{"compound": "tetragonal Fr4Na4Te3Se", "space_group": "I4mm", "method": "HSE06", "remark": "doubtful: it includes the strain energy of another functional's geometry", "energy of mixing from FrNaTe and FrNaSe in the P4/nmm structure [meV/atom]": 6.817}